CdZn5SSe5 in Cm by PET-OMAD-S (machine-learned potential) -> mean atomic volume 22.7 Å^3/atom